Formula; Symmetry; Method; Volume [Å³/atom]
RuTi₁₅; Pm3̄m; PET-OMat-S (machine-learned potential); 17